trigonal Sc4N (P-3m1, No. 164) by r2SCAN -> net magnetic moment μ 0.18 μ_B/atom
tetragonal BaCdO2 (P4/mmm, No. 123) by r2SCAN -> net magnetic moment μ 0.00 μ_B/atom
monoclinic BiInO4 (P2_1/c, No. 14) by r2SCAN -> net magnetic moment μ 0.00 μ_B/atom
orthorhombic LiSi2N3 (Imm2, No. 44) by r2SCAN -> net magnetic moment μ 0.00 μ_B/atom
tetragonal LuGa3O6 (I4_1/acd, No. 142) by r2SCAN -> net magnetic moment μ 0.00 μ_B/atom
hexagonal Fe3Te (P6_3/mmc, No. 194) by r2SCAN -> net magnetic moment μ 0.00 μ_B/atom
tetragonal Zr3SiO8 (I-42m, No. 121) by r2SCAN -> net magnetic moment μ 0.00 μ_B/atom
Hf2Se3 (Fddd) by r2SCAN -> net magnetic moment μ 0.00 μ_B/atom
monoclinic Mn4O5(OH)3 (Cm, No. 8) by r2SCANh -> net magnetic moment μ 0.07 μ_B/atom
hexagonal Sc3N (P6_322, No. 182) by r2SCAN -> net magnetic moment μ 0.52 μ_B/atom
monoclinic Mg3ScAlN4 (P2_1/c, No. 14) by r2SCAN -> net magnetic moment μ 0.00 μ_B/atom
Mn3ZnN antiperovskite by r2SCAN -> net magnetic moment μ 0.00 μ_B/atom
hexagonal HgNi4O5 (P6_3/mmc, No. 194) by r2SCAN+U -> net magnetic moment μ 0.00 μ_B/atom
orthorhombic BiMoS3 (Pma2, No. 28) by r2SCAN+rVV10 -> net magnetic moment μ 0.00 μ_B/atom
orthorhombic Sr2GeO3 (Pnma, No. 62) by r2SCAN -> net magnetic moment μ 0.00 μ_B/atom
Mn3CTe (P-4m2) by r2SCAN -> net magnetic moment μ 0.00 μ_B/atom
CrNb9O7 (P4/mmm) by r2SCANh (remark: the magnetic order is undecided) -> net magnetic moment μ 0.03 μ_B/atom
cubic YbVO2 (Fd-3m, No. 227) by r2SCAN -> net magnetic moment μ 0.00 μ_B/atom
monoclinic NbGa3B2 (Pm, No. 6) by r2SCAN -> net magnetic moment μ 0.00 μ_B/atom
tetragonal Nb2V4CrMnSiB4 (P4/mcc, No. 124) by r2SCAN -> net magnetic moment μ 0.00 μ_B/atom
hexagonal Mg3SbN (P6_3/mmc, No. 194) by r2SCAN -> net magnetic moment μ 0.00 μ_B/atom
monoclinic LiMnVF7 (Cc, No. 9) by r2SCAN+U -> net magnetic moment μ 0.00 μ_B/atom
rhombohedral Ba6Ni3ScHfOsO18 (R3m, No. 160) by r2SCAN -> net magnetic moment μ 0.00 μ_B/atom
cubic Mn14CoGe (Pm-3m, No. 221) by r2SCAN -> net magnetic moment μ 0.60 μ_B/atom